Simulation summary

According to DD-PBE0 on HSE06 geometries, the N$_\text{B}$-V$_\text{B}$ associate in hexagonal BN (at the measured lattice, charge -2, spin 1/2, about C1 symmetry, nucleus: B with 3 N at 1.43 to 1.48 Å, 2.39 Å from the atom with the most spin) has an isotropic ¹¹B hyperfine coupling constant of -1.79 MHz, a b(¹¹B) (A∥ = a + 2b) of 5.12 MHz, a ¹¹B nuclear quadrupole coupling eQV_zz/h of 3.22 MHz and an integrated spin magnetization in the atom's Voronoi volume of 0.088 electrons.